Within r2SCAN, cubic TiAlLaBaO₆ (F4̄3m, #216) is found to have a mean atomic volume of 11.8 Å³ per atom.
Within r²SCAN+rVV10, tetragonal CuBS₂ (P4₁2₁2, #92) is found to have an incompressibility of 115 GPa.